First-principles data

Within AM05, trigonal ZnVCaF6 [P312] (+3.6% isotropic strain within the (0001) plane) (remark: without LO-TO splitting) is found to have a highest zone-center phonon frequency of 421 cm-1.
rhombohedral ordered In1.5Ga0.5S1.5Se1.5 [R3] (-3% isotropic strain within the (0001) plane) was studied in GGA-PBEsol (remark: without LO-TO splitting), where its highest zone-center phonon frequency equals 302 cm-1.
Ti4GaSn [P-6m2] (-4.5% biaxial strain in the (11-20) plane, other dimensions held) was studied in PET-OMAD-S (machine-learned potential) (remark: without LO-TO splitting), where its highest zone-center phonon frequency equals 368 cm-1.
CuPt4 [I4/m] was studied in GGA-PBEsol (remark: without LO-TO splitting), where its highest zone-center phonon frequency equals 188 cm-1.
tetragonal Mn3Al2Hf [P4/mmm] (strained +5.4% in shear between [100] and [001]) was studied in GGA-PBEsol (remark: without LO-TO splitting), where its highest zone-center phonon frequency equals 343 cm-1.
ZrOsIrAl [F-43m] was studied in GGA-PBEsol (remark: without LO-TO splitting), where its highest zone-center phonon frequency equals 286 cm-1.
Within PET-OMat-S (machine-learned potential), InGa3As2Sb2 [R3m] (+1.5% biaxial strain in the (11-20) plane) (remark: without LO-TO splitting) is found to have a highest zone-center phonon frequency of 233 cm-1.
Within r²SCAN, trigonal Hf2TiO6 [P-31m] (remark: without LO-TO splitting) is found to have a highest zone-center phonon frequency of 745 cm-1.
Within GGA-PBEsol, orthorhombic ordered Rb0.5K0.5Sr0.75Ca0.25Bi [Fmm2] (remark: without LO-TO splitting) is found to have a highest zone-center phonon frequency of 173 cm-1.
orthorhombic V5Sc [Cmmm] (lattice fixed to that of ScMo5) was studied in HSE (remark: without LO-TO splitting), where its highest zone-center phonon frequency equals 296 cm-1.
Ca2SiTe4 [I-42m] was studied in DFT-LDA (remark: without LO-TO splitting), where its highest zone-center phonon frequency equals 360 cm-1.
tetragonal ZnCaSrN2 [I4mm] was studied in SevenNet-l3i5 (machine-learned potential) (remark: without LO-TO splitting), where its highest zone-center phonon frequency equals 679 cm-1.